Formula & Space group & Theory & Result \\
\hline
Li2NbO3 & P-1, #2 & r2SCAN & mean Bader effective charge Q_B of Li 0.90 e; mean Bader effective charge Q_B of Nb 2.37 e; mean Bader effective charge Q_B of O -1.39 e \\
Rb6OCl3 & R-3c, #167 & r2SCAN+rVV10 & mean Bader effective charge Q_B of Rb 0.76 e; mean Bader effective charge Q_B of O -1.49 e; mean Bader effective charge Q_B of Cl -0.89 e \\
Co6GeSi & P4/mmm, #123 & r2SCAN & mean Bader effective charge Q_B of Ge -0.06 e; mean Bader effective charge Q_B of Si 0.22 e \\
Fe3(AsO4)2(O2)4 & P-1, #2 & r2SCAN+U & mean Bader effective charge Q_B of Fe 1.89 e; mean Bader effective charge Q_B of As 2.85 e; mean Bader effective charge Q_B of O -0.71 e \\